Relaxed structures from a DFT study of interstitial Si near the interface of SiO2 on Si3N4

They can include metastable forms and reference structures, such as a clean host or a free molecule. Learned potentials proposed many of the starting structures, and made any amorphous part.

A periodic cell (H11N81O75Si98, charge -1, net moment 1 μB), relaxed in HSE06:
265
Lattice="11.3 0 0 0 11.3 0 0.0291 0.0511 25.4063" pbc="T T T"
O 6.318 10.141 0.107
Si 6.877 8.615 0.213
N 1.819 6.483 0.343
Si 3.23 9.742 0.281
O 9.042 5.898 0.368
N 10.741 7.883 0.445
O 10.499 10.587 0.354
Si 9.683 2.268 0.699
O 4.999 5.937 0.803
N 4.212 8.382 0.791
N 1.699 9.283 0.876
O 11.126 2.974 0.953
Si 1.189 2.041 1.07
Si 6.142 4.828 1.091
N 3.802 11.158 1.061
Si 5.536 10.924 1.249
N 8.34 3.113 1.268
Si 3.506 3.853 1.329
Si 10.039 6.63 1.41
N 6.301 1.051 1.586
O 2.588 2.563 1.692
N 5.117 3.535 1.721
N 6.65 7.973 1.812
N 9.305 0.901 1.854
Si 10.651 11.145 1.902
N 11.244 5.538 2.002
Si 1.563 6.163 1.97
Si 7.806 1.617 2.051
N 0.706 0.905 2.225
N 2.748 4.989 2.336
N 7.142 5.308 2.428
Si 5.06 8.438 2.352
Si 1.344 9.22 2.577
Si 5.553 2.171 2.694
Si 8.073 3.915 2.773
N 5.236 10.079 2.769
Si 7.434 6.952 2.95
N 9.188 7.139 2.894
H 10.319 9.07 2.944
N 11.025 9.795 2.881
Si 3.788 11.044 2.859
N 1.521 7.574 3.077
N 7.108 2.566 3.376
Si 11.02 4.649 3.449
H 3.678 6.911 3.491
N 2.423 10.213 3.512
N 4.342 1.289 3.6
N 0.91 3.452 3.743
N 9.526 3.886 3.706
N 4.449 7.531 3.687
Si 0.744 1.72 3.836
Si 2.413 4.268 3.848
H 9.749 1.817 4.133
N 10.526 1.288 4.491
Si 9.708 6.758 4.534
N 11.209 6.032 4.63
N 6.885 7.435 4.574
N 2.45 5.697 4.721
Si 1.391 6.955 4.729
N 2.009 1.17 4.887
N 3.477 3.563 4.983
Si 3.568 1.897 5.07
H 7.484 2.481 5.108
N 8.484 5.602 5.1
Si 1.951 10.747 5.111
Si 5.3 7.272 5.155
Si 9.071 4.057 5.416
Si 10.388 0.327 5.843
N 0.425 10.447 5.768
N 8.115 2.732 5.877
Si 3.354 5.039 5.948
Si 7.849 6.899 5.918
N 9.348 7.806 5.875
N 4.903 5.737 5.993
N 1.922 7.725 6.217
H 5.626 10.733 6.181
H 10.93 4.987 6.301
N 3.116 10.182 6.254
N 9.042 10.678 6.311
N 4.243 1.555 6.62
N 10.238 4.308 6.59
N 5.134 8.337 6.552
Si 3.419 8.562 6.806
Si 4.406 11.151 6.865
Si 9.423 9.096 6.962
N 10.82 0.886 7.375
Si 7.49 2.522 7.447
N 2.353 5.214 7.375
Si 5.837 5.314 7.387
N 7.056 6.587 7.378
N 6.088 3.588 7.505
Si 0.459 10.708 7.488
N 6.878 0.87 7.798
Si 1.889 6.844 7.768
N 7.795 9.179 7.771
Si 8.083 10.92 7.752
Si 6.407 8.17 7.854
Si 4.73 2.584 7.993
N 10.882 9.344 8.07
N 0.651 3.203 8.202
Si 10.306 3.825 8.189
N 3.24 7.734 8.328
N 1.649 0.28 8.399
N 8.9 2.821 8.428
Si 0.512 1.57 8.544
Si 2.024 4.07 8.603
N 4.354 10.846 8.568
N 4.961 5.555 8.82
N 3.312 3.041 8.863
N 0.677 7.06 9.002
Si 5.764 0.405 9.139
N 8.925 11.259 9.209
Si 4.369 7.031 9.439
N 5.303 1.952 9.547
N 10.296 4.903 9.518
N 5.705 8.139 9.454
Si 0.405 8.717 9.457
Si 2.814 10.937 9.481
Si 9.278 1.621 9.585
H 5.347 4.995 9.571
H 9.384 5.127 9.89
N 10.924 1.649 10.038
N 1.891 9.579 10.045
N 1.763 4.871 10.1
Si 0.309 5.793 10.166
N 6.496 10.673 10.246
Si 3.833 2.312 10.372
Si 8.049 11.243 10.676
N 3.144 0.76 10.779
Si 5.95 9.152 10.82
N 8.201 1.684 10.901
H 8.958 7.263 10.884
N 3.907 6.493 11.014
N 11.076 8.851 11.067
Si 2.973 5.015 11.291
Si 0.318 2.257 11.492
N 3.77 3.499 11.637
Si 1.361 9.306 11.677
N 11.208 6.306 11.781
Si 10.066 7.645 11.777
O 7.171 8.838 11.88
N 4.559 9.117 11.864
Si 3.809 7.622 12.316
N 8.703 10.956 12.259
Si 2.868 0.442 12.49
Si 8.796 1.422 12.463
N 2.11 7.967 12.513
N 10.297 2.209 12.648
O 2.227 5.344 12.7
N 1.516 10.666 12.701
Si 1.184 6.558 12.919
O 5.569 4.705 13.019
Si 7.51 10.007 13.011
N 6.141 11.097 13.016
Si 4.62 10.321 13.185
Si 4.421 3.556 13.287
N 9.57 8.138 13.329
O 7.807 1.846 13.681
O 5.181 2.199 13.69
O 7.38 6.742 13.849
N 4.606 7.049 13.772
H 10.292 8.715 13.76
Si 6.37 1.177 13.994
Si 5.943 5.967 13.955
Si 10.969 2.028 14.2
O 1.076 2.805 14.243
Si 0.969 10.715 14.348
O 10.998 0.405 14.359
O 3.402 3.861 14.536
O 0.739 6.678 14.481
Si 8.355 7.892 14.502
N 7.544 9.418 14.637
O 0.491 9.211 14.733
N 4.787 9.618 14.799
Si 4.337 8.014 15.181
O 10.097 2.579 15.423
Si 2.114 3.294 15.409
O 6.113 5.244 15.391
Si 1.187 7.921 15.447
O 2.069 11.232 15.364
O 6.345 0.521 15.486
O 2.786 7.959 15.54
Si 6.242 10.178 15.577
O 9.04 7.603 15.94
O 2.525 2.049 16.291
O 1.29 4.387 16.377
O 5.257 7.406 16.401
Si 6.072 6.035 16.787
Si 10.311 1.935 16.903
Si 1.804 0.607 16.955
O 0.164 0.839 16.957
O 10.157 5.524 16.971
O 0.736 7.907 16.99
O 6.168 9.877 17.178
O 8.851 1.382 17.266
Si 9.097 6.697 17.288
O 7.534 6.258 17.449
Si 0.079 4.573 17.478
O 1.926 10.286 17.563
O 5.284 5.048 17.754
O 10.713 3.158 17.869
Si 1.169 9.023 18.138
O 4.632 2.672 18.382
O 7.21 3.161 18.443
O 2.236 1.255 18.473
Si 7.948 1.715 18.541
Si 5.843 10.668 18.564
O 6.852 0.588 18.698
Si 5.733 3.804 18.679
O 9.524 7.411 18.694
O 11.044 9.52 18.747
O 4.396 11.33 18.669
O 0.544 5.164 18.913
Si 3.717 1.468 18.995
O 2.029 8.181 19.253
Si 9.909 8.735 19.561
O 8.931 1.54 19.803
O 8.533 9.54 19.784
O 6.016 9.742 19.894
O 5.78 4.517 20.134
O 3.851 6.455 20.258
Si 0.693 4.895 20.498
Si 2.5 7.328 20.537
O 3.73 1.903 20.567
O 1.759 3.692 20.669
Si 7.326 9.773 20.842
O 1.334 6.295 21.045
Si 4.858 5.461 21.066
O 10.523 8.653 21.084
Si 8.904 0.93 21.287
O 10.606 4.458 21.292
Si 3.061 3.09 21.412
O 7.615 11.238 21.53
O 10.193 11.298 21.588
O 2.883 8.363 21.744
O 3.983 4.353 21.865
O 5.805 6.353 22.021
O 7.211 8.611 21.97
Si 10.81 9.9 22.108
O 8.936 2.309 22.15
O 1.099 10.194 22.3
Si 10.017 3.482 22.484
O 2.622 2.384 22.779
Si 6.794 7.314 22.858
Si 2.177 9.172 22.935
O 11.275 2.649 23.038
O 8.109 6.461 23.289
O 10.146 9.465 23.514
Si 1.414 2.909 23.674
O 9.327 4.291 23.715
O 1.468 4.586 23.756
O 1.267 8.142 23.8
O 3.683 6.524 24
O 3.199 9.824 24.037
Si 8.354 5.349 24.449
N 6.115 7.758 24.375
Si 2.543 5.491 24.578
H 9.605 1.799 24.748
O 1.535 1.881 24.924
O 6.933 4.781 25.037
Si 4.705 7.161 25.124
Si 9.97 9.272 25.096
O 3.372 4.239 25.188
O 8.453 8.873 25.348
Si 1.092 8.001 25.388

A periodic cell (H11N81O75Si98, charge -2), relaxed in HSE06:
265
Lattice="11.3 0 0 0 11.3 0 0.0291 0.0511 25.4063" pbc="T T T"
O 6.32 10.139 0.105
Si 6.877 8.613 0.213
N 1.819 6.479 0.341
Si 3.231 9.74 0.279
O 9.04 5.904 0.368
N 10.742 7.882 0.446
O 10.498 10.586 0.356
Si 9.685 2.267 0.702
O 5 5.937 0.806
N 4.214 8.381 0.79
O 11.131 2.97 0.945
N 1.7 9.282 0.873
Si 1.192 2.035 1.069
Si 6.144 4.828 1.098
N 3.806 11.156 1.056
Si 5.539 10.924 1.248
N 8.346 3.115 1.274
Si 3.509 3.849 1.328
Si 10.04 6.63 1.414
N 6.306 1.052 1.583
O 2.593 2.557 1.686
N 5.119 3.534 1.722
N 6.653 7.97 1.81
N 9.306 0.9 1.854
Si 10.653 11.144 1.906
N 11.244 5.535 2
Si 1.563 6.161 1.97
Si 7.81 1.619 2.055
N 0.708 0.903 2.224
N 2.746 4.983 2.329
N 7.145 5.307 2.431
Si 5.064 8.436 2.354
Si 1.349 9.219 2.577
Si 5.556 2.169 2.695
Si 8.078 3.916 2.783
N 5.24 10.078 2.765
N 9.192 7.142 2.894
H 10.322 9.068 2.949
N 11.028 9.793 2.878
Si 3.791 11.044 2.86
Si 7.439 6.954 2.954
N 1.524 7.573 3.072
N 7.109 2.566 3.377
Si 11.023 4.65 3.454
H 3.682 6.912 3.496
N 2.426 10.213 3.507
N 4.346 1.288 3.595
N 0.914 3.451 3.738
N 9.53 3.887 3.712
N 4.456 7.529 3.685
Si 0.748 1.719 3.839
Si 2.417 4.268 3.847
H 9.76 1.838 4.156
N 10.531 1.284 4.488
Si 9.716 6.762 4.538
N 11.217 6.033 4.626
N 6.89 7.44 4.571
N 2.462 5.701 4.709
Si 1.401 6.956 4.732
N 2.018 1.17 4.879
N 3.482 3.564 4.976
Si 3.576 1.897 5.074
H 7.491 2.483 5.123
N 8.491 5.608 5.096
Si 1.958 10.747 5.114
Si 5.306 7.272 5.159
Si 9.078 4.065 5.429
N 0.432 10.45 5.765
Si 10.397 0.331 5.851
N 8.128 2.735 5.884
Si 3.361 5.043 5.946
Si 7.857 6.908 5.919
N 9.358 7.813 5.87
N 4.914 5.733 5.985
N 1.929 7.73 6.21
N 3.131 10.183 6.241
H 5.633 10.735 6.176
H 10.929 5.004 6.324
N 9.05 10.682 6.309
N 5.142 8.337 6.546
N 4.258 1.556 6.611
N 10.24 4.32 6.604
Si 3.428 8.567 6.809
Si 4.417 11.152 6.869
Si 9.437 9.103 6.966
N 10.835 0.892 7.375
N 2.35 5.22 7.355
Si 5.845 5.313 7.388
N 7.062 6.589 7.372
Si 7.504 2.519 7.461
N 6.103 3.59 7.502
Si 0.471 10.711 7.491
N 6.886 0.872 7.796
Si 1.892 6.848 7.769
N 7.803 9.178 7.759
Si 8.088 10.922 7.754
Si 6.415 8.173 7.856
Si 4.742 2.586 7.995
N 10.891 9.347 8.065
N 0.665 3.203 8.202
Si 10.32 3.818 8.203
N 3.248 7.733 8.322
N 1.665 0.278 8.388
N 8.917 2.812 8.435
Si 0.53 1.569 8.556
Si 2.038 4.079 8.596
N 4.362 10.841 8.563
N 3.325 3.052 8.842
N 4.965 5.561 8.811
N 0.671 7.067 8.987
Si 5.764 0.403 9.143
N 8.937 11.248 9.204
Si 4.379 7.038 9.442
N 5.717 8.142 9.446
N 5.304 1.952 9.541
N 10.314 4.9 9.525
Si 0.414 8.724 9.466
Si 2.818 10.948 9.505
Si 9.304 1.605 9.592
H 5.323 4.983 9.562
H 9.41 5.101 9.927
N 10.944 1.636 10.044
N 1.893 9.581 10.04
N 1.8 4.915 10.071
Si 0.329 5.8 10.163
N 6.507 10.668 10.235
Si 3.818 2.303 10.367
Si 8.059 11.232 10.675
N 3.128 0.774 10.773
Si 5.949 9.154 10.824
N 8.218 1.67 10.899
H 8.973 7.255 10.879
N 3.929 6.507 11.012
N 11.084 8.852 11.067
Si 2.999 5.027 11.281
Si 0.338 2.35 11.48
N 3.789 3.514 11.606
Si 1.375 9.331 11.69
N 11.225 6.306 11.775
Si 10.078 7.643 11.773
N 4.564 9.128 11.847
O 7.177 8.836 11.872
Si 3.821 7.644 12.311
N 8.712 10.936 12.253
Si 8.824 1.401 12.46
N 2.121 7.97 12.502
Si 2.802 0.65 12.585
N 10.31 2.21 12.635
O 2.244 5.349 12.686
N 1.507 10.671 12.701
Si 1.204 6.564 12.91
O 5.519 4.708 13.024
Si 7.494 10.011 13.005
N 6.141 11.105 13.012
Si 4.557 10.39 13.156
Si 4.385 3.52 13.283
N 9.575 8.109 13.33
O 7.845 1.822 13.684
O 5.245 2.244 13.737
O 7.362 6.726 13.842
N 4.598 7.066 13.775
H 10.293 8.688 13.768
Si 6.394 1.177 13.993
Si 5.914 5.962 13.951
Si 10.964 2.074 14.195
O 0.987 2.98 14.247
Si 0.98 10.727 14.328
O 11.041 0.46 14.388
O 3.39 3.865 14.547
O 0.751 6.686 14.472
Si 8.341 7.878 14.483
N 7.543 9.408 14.626
O 0.464 9.224 14.727
N 4.787 9.637 14.792
Si 4.33 8.045 15.172
O 10.069 2.57 15.435
Si 2.079 3.333 15.397
O 6.092 5.253 15.397
Si 1.181 7.943 15.431
O 2.054 11.174 15.415
O 6.375 0.518 15.488
O 2.778 7.987 15.543
Si 6.239 10.177 15.557
O 9.016 7.588 15.933
O 2.419 2.053 16.257
O 1.304 4.431 16.418
O 5.235 7.421 16.408
Si 6.047 6.052 16.783
Si 10.301 1.927 16.905
Si 1.77 0.594 16.952
O 0.127 0.807 17.002
O 10.135 5.518 16.985
O 0.725 7.915 16.98
O 6.181 9.884 17.173
O 8.838 1.384 17.285
Si 9.072 6.692 17.282
Si 0.07 4.579 17.485
O 7.509 6.26 17.458
O 1.917 10.291 17.627
O 5.266 5.066 17.764
O 10.718 3.153 17.867
Si 1.153 9.013 18.138
O 4.627 2.677 18.368
O 7.201 3.17 18.449
O 2.236 1.273 18.455
Si 5.84 10.67 18.55
Si 7.935 1.722 18.55
O 6.842 0.594 18.725
Si 5.723 3.813 18.67
O 9.496 7.404 18.697
O 4.394 11.333 18.66
O 11.026 9.505 18.755
O 0.509 5.171 18.933
Si 3.714 1.471 18.975
O 1.998 8.154 19.259
Si 9.89 8.723 19.559
O 8.911 1.557 19.823
O 8.522 9.541 19.79
O 6.003 9.742 19.888
O 5.765 4.508 20.138
O 3.838 6.448 20.265
Si 0.675 4.89 20.507
Si 2.483 7.316 20.541
O 3.726 1.907 20.553
O 1.74 3.684 20.674
Si 7.31 9.771 20.837
Si 4.846 5.453 21.067
O 1.326 6.282 21.07
O 10.501 8.642 21.089
Si 8.889 0.925 21.295
O 10.592 4.449 21.31
Si 3.05 3.083 21.403
O 7.602 11.231 21.541
O 10.18 11.293 21.59
O 2.874 8.356 21.744
O 3.968 4.347 21.868
O 5.795 6.342 22.026
O 7.195 8.605 21.965
Si 10.798 9.892 22.103
O 8.927 2.295 22.177
O 1.088 10.186 22.296
Si 10.008 3.47 22.497
O 2.615 2.372 22.771
Si 6.786 7.308 22.855
Si 2.17 9.168 22.932
O 11.27 2.642 23.05
O 8.103 6.455 23.287
O 10.144 9.463 23.517
Si 1.415 2.9 23.673
O 9.322 4.286 23.727
O 1.469 4.576 23.76
O 1.263 8.138 23.8
O 3.684 6.521 24.002
O 3.194 9.821 24.033
N 6.114 7.755 24.375
Si 8.351 5.349 24.454
Si 2.544 5.486 24.578
H 9.599 1.797 24.752
O 1.542 1.872 24.924
O 6.932 4.78 25.041
Si 4.705 7.159 25.126
Si 9.971 9.271 25.098
O 3.379 4.236 25.186
O 8.454 8.871 25.347
Si 1.092 7.999 25.389

A periodic cell (H11N81O75Si97), relaxed in r2SCAN:
264
Lattice="11.3 0 0 0 11.3 0 0.0291 0.0511 25.4063" pbc="T T T"
O 6.267 10.151 0.121
Si 6.835 8.626 0.217
N 1.773 6.473 0.349
Si 3.178 9.743 0.288
O 10.47 10.59 0.341
O 9.004 5.868 0.367
N 10.693 7.875 0.438
Si 9.616 2.262 0.672
O 4.949 5.945 0.809
N 4.156 8.382 0.801
O 11.066 2.959 0.931
N 1.645 9.28 0.875
Si 1.137 2.029 1.054
Si 6.089 4.83 1.086
N 3.742 11.162 1.077
N 8.282 3.11 1.264
Si 3.449 3.85 1.349
Si 5.478 10.93 1.262
Si 9.992 6.623 1.401
N 6.234 1.058 1.607
O 2.525 2.561 1.699
N 5.061 3.541 1.742
N 9.239 0.887 1.83
N 6.602 7.984 1.817
Si 10.595 11.142 1.891
N 11.194 5.528 2.006
Si 1.514 6.155 1.975
Si 7.749 1.613 2.052
N 0.656 0.9 2.22
N 2.7 4.988 2.372
N 7.092 5.311 2.426
Si 5.006 8.438 2.354
Si 1.284 9.216 2.574
Si 5.496 2.179 2.72
Si 8.02 3.915 2.768
N 5.178 10.079 2.789
Si 7.384 6.958 2.943
N 9.139 7.147 2.891
H 10.256 9.061 2.919
N 10.962 9.792 2.876
Si 3.731 11.044 2.877
N 1.463 7.573 3.083
N 7.06 2.568 3.392
Si 10.962 4.643 3.451
H 3.634 6.882 3.467
N 2.363 10.206 3.523
N 4.276 1.301 3.64
N 9.47 3.873 3.711
N 4.39 7.516 3.682
Si 0.683 1.717 3.825
N 0.851 3.451 3.768
Si 2.352 4.281 3.888
H 9.679 1.806 4.058
N 10.441 1.263 4.429
Si 9.656 6.772 4.531
N 11.15 6.037 4.641
N 6.831 7.444 4.579
Si 1.324 6.973 4.739
N 2.385 5.716 4.76
N 1.924 1.162 4.92
Si 3.488 1.901 5.111
H 7.395 2.49 5.142
N 3.381 3.568 5.057
N 8.424 5.608 5.079
Si 5.242 7.257 5.143
Si 1.882 10.732 5.111
Si 8.995 4.061 5.411
N 0.331 10.387 5.729
Si 10.286 0.278 5.753
N 8.028 2.75 5.911
Si 7.795 6.889 5.916
N 9.303 7.798 5.912
Si 3.273 5.067 5.999
N 4.85 5.716 5.999
N 1.839 7.775 6.23
H 10.827 5.035 6.291
N 3.074 10.204 6.261
N 8.949 10.655 6.313
N 5.075 8.317 6.547
H 5.548 10.707 6.485
N 10.14 4.354 6.599
N 4.153 1.58 6.689
Si 3.367 8.58 6.797
Si 9.348 9.082 7.007
Si 4.271 11.192 6.994
N 10.731 0.908 7.247
N 2.249 5.32 7.429
Si 5.783 5.311 7.395
N 7.014 6.572 7.382
Si 0.355 10.694 7.434
Si 7.434 2.547 7.494
N 6.03 3.583 7.611
Si 1.793 6.951 7.815
Si 6.349 8.152 7.837
N 7.728 9.178 7.811
Si 7.986 10.926 7.756
N 6.804 0.921 7.912
Si 4.645 2.61 8.069
N 1.588 0.298 8.226
N 0.577 3.277 8.167
Si 10.231 3.908 8.199
N 10.854 9.393 8.19
Si 0.494 1.623 8.287
N 3.172 7.811 8.351
N 8.871 2.845 8.457
Si 1.926 4.162 8.627
N 4.199 10.972 8.729
N 4.879 5.58 8.793
N 3.244 3.176 8.871
Si 5.674 0.445 9.245
N 0.68 7.188 9.166
N 8.891 11.261 9.181
Si 4.297 7.047 9.425
N 5.656 8.131 9.427
Si 9.289 1.606 9.544
N 10.229 5.01 9.514
Si 2.613 11.147 9.49
H 5.224 5.012 9.559
Si 0.453 8.871 9.638
N 5.083 1.936 9.714
N 10.986 1.544 9.832
H 9.302 5.313 9.791
N 1.977 9.727 10.136
N 1.617 4.834 10.191
Si 0.226 5.877 10.24
N 6.475 10.665 10.253
Si 3.584 2.445 10.424
N 2.284 1.242 10.715
Si 8.043 11.226 10.662
Si 5.943 9.11 10.788
N 8.347 1.655 10.95
H 9.167 7.733 10.873
N 3.871 6.431 10.991
Si 0.575 1.51 11.191
Si 2.874 5.038 11.344
N 0.033 9.1 11.349
N 3.689 3.558 11.712
N 11.171 6.436 11.844
N 4.573 8.997 11.818
Si 1.783 9.376 11.84
Si 10.205 7.907 11.91
O 7.142 8.765 11.86
N 8.649 10.841 12.24
Si 3.904 7.49 12.335
Si 8.97 1.261 12.47
N 10.721 1.761 12.464
N 2.231 7.89 12.555
O 2.164 5.353 12.768
O 5.731 4.663 12.961
Si 1.167 6.604 12.977
Si 7.387 9.953 12.987
N 2.742 10.467 12.982
N 5.957 11.028 12.97
Si 4.461 10.111 13.163
Si 4.515 3.593 13.274
N 9.672 8.29 13.473
O 7.895 1.683 13.634
O 5.225 2.187 13.591
N 4.738 6.937 13.76
Si 6.366 1.115 13.916
Si 6.121 5.904 13.935
O 7.534 6.74 13.859
H 10.285 8.999 13.871
Si 0.139 1.927 14.029
O 1.173 3.155 13.988
O 0.733 0.45 14.116
O 0.711 6.791 14.518
Si 1.894 10.707 14.473
O 3.554 3.91 14.566
Si 8.408 7.951 14.569
N 7.493 9.422 14.622
O 1.058 9.336 14.772
N 4.757 9.494 14.78
O 10.295 2.16 15.118
Si 4.436 7.863 15.197
Si 2.133 3.482 15.312
O 6.29 0.491 15.422
O 6.295 5.149 15.357
Si 1.354 7.921 15.514
Si 6.176 10.149 15.564
O 2.931 7.632 15.681
O 2.72 11.22 15.723
O 9.026 7.709 16.043
O 2.127 2.157 16.153
O 1.407 4.634 16.267
O 5.473 7.339 16.349
Si 10.425 1.812 16.713
Si 6.224 5.944 16.76
O 0.202 0.643 16.917
O 10.248 5.573 16.882
Si 1.867 0.614 17.039
O 0.759 7.986 17
O 8.912 1.454 17.126
O 6.103 9.853 17.156
Si 9.178 6.696 17.312
Si 0.172 4.615 17.363
O 10.872 3.131 17.512
O 7.658 6.141 17.472
O 5.374 5.009 17.721
O 1.935 10.338 17.771
Si 1.153 9.05 18.212
O 2.341 1.409 18.418
O 4.74 2.663 18.373
Si 8.041 1.692 18.454
O 7.309 3.151 18.466
Si 5.868 10.672 18.545
O 6.935 0.556 18.567
O 4.434 0.055 18.701
Si 5.831 3.8 18.692
O 9.603 7.333 18.75
O 11.007 9.52 18.785
O 0.545 5.082 18.868
Si 3.807 1.507 19.017
O 1.993 8.152 19.29
Si 9.918 8.683 19.605
O 9.042 1.452 19.695
O 8.524 9.458 19.79
O 6.026 9.747 19.873
O 5.814 4.523 20.142
O 3.847 6.43 20.236
Si 0.689 4.856 20.464
O 3.787 1.93 20.584
Si 2.494 7.291 20.551
O 1.762 3.659 20.652
Si 7.325 9.762 20.836
O 1.324 6.25 21.031
Si 4.864 5.459 21.063
O 10.533 8.608 21.122
Si 8.938 0.912 21.211
O 10.593 4.439 21.251
Si 3.067 3.095 21.424
O 7.628 11.251 21.46
O 10.21 11.279 21.568
O 2.885 8.315 21.767
O 3.984 4.361 21.876
O 8.922 2.31 22.045
O 5.786 6.37 22.023
O 7.184 8.64 21.999
Si 10.812 9.884 22.114
O 1.103 10.178 22.298
Si 9.986 3.475 22.445
O 2.603 2.381 22.779
Si 6.766 7.331 22.87
Si 2.168 9.145 22.938
O 11.236 2.638 23.022
O 8.084 6.48 23.301
O 10.119 9.468 23.512
Si 1.377 2.897 23.659
O 9.268 4.273 23.676
O 1.429 4.579 23.742
O 1.236 8.122 23.796
O 3.641 6.52 23.998
O 3.177 9.81 24.045
Si 8.312 5.337 24.436
N 6.071 7.767 24.384
Si 2.498 5.487 24.574
H 9.526 1.798 24.72
O 1.497 1.866 24.912
O 6.882 4.783 25.028
Si 4.658 7.167 25.123
Si 9.931 9.273 25.09
O 3.322 4.239 25.206
O 8.411 8.883 25.347
Si 1.046 7.991 25.384
